First-principles data

compound & space group & case & theory & result & measured \\
\hline
HfSiC$_2$ & R3m, no. 160 & - & TPSS & mean atomic volume 13 Å3/atom & - \\
Ga5AlP6 & C222 & - & r²SCAN & distance from Ga to its farthest first-shell neighbor 2.364 Å & - \\
Cu$_4$Ni & C2/m, no. 12 & +1% biaxial strain in the (100) plane & LDA & mean atomic volume 11 Å3/atom & - \\
NbVS$_4$ & Cmmm, no. 65 & - & PBEsol & density of states within about 0.2 eV of the Fermi energy 0.645 states/eV per atom & - \\
rock-salt KBr & Fm-3m, no. 225 & at 2 GPa & PBE+D3 & electron effective mass m* 0.37 mₑ & KBr (Fm-3m) at ambient pressure: electron mass = 0.7 m_e (polaron, cyclotron resonance) \\
Al$_2$GaIn$_3$Sb$_6$ & P-4m2, no. 115 & +1% biaxial strain in the (001) plane & PBEsol & (001) out-of-plane strain -1.087 % & - \\
GeSi$_2$N$_4$ & Pm, no. 6 & +2% biaxial strain in the (001) plane, other dimensions held & PBE & electron effective mass m* 0.37 mₑ & - \\
Ti$_2$NbMoO$_8$ & C2/m, no. 12 & at 4 GPa & PBEsol & density of states within about 0.4 eV of the Fermi energy 0.441 states/eV per atom; spin polarization near E$_F$ 18.53 %; maximum local spin moment 0.584 μB & - \\